Simulation summary

Calculations on HfTaAl in #194 (constrained to the HfZrAl lattice) with r2SCAN meta-GGA yield a nearest-neighbor distance averaged over all atoms of 2.856 angstrom and an average Ta-site bond length (14 nearest neighbors) of 3.140 angstrom. Calculations on Pd3Zn2In in #123 (under uniaxial strain of -3.6% in the [100] direction, other dimensions fixed) with r2SCAN meta-GGA yield a nearest-neighbor distance averaged over all atoms of 2.642 angstrom, a d_min(Pd–first shell) of 2.607 angstrom and a longest Pd–neighbour distance in the first coordination sphere of 3.069 angstrom. Calculations on AuAgIn2 in #156 (constrained to the AuCuIn2 lattice) with DFT (PBEsol) yield a nearest-neighbor distance averaged over all atoms of 2.784 angstrom and an average Ag-site bond length (6 nearest neighbors) of 2.790 angstrom. With HSE06 hybrid DFT, we obtain for RbNaZnSe2 in #15 (constrained to the RbNaZnS2 lattice) a nearest-neighbor distance averaged over all atoms of 2.647 angstrom and an average Se-site bond length (2 nearest neighbors) of 2.449 angstrom.